HSE06@PBE predicts that AlGaIn2O6 (P-6m2) has a computed bandgap energy of 3.45 eV.